First-principles data

Compound, Symmetry, System, Theory, Ionization potential (IP) [eV]
AlCaHSi, P3m1, "(11-20)-oriented surface, 4.1 Å film", DFT-LDA, 4.18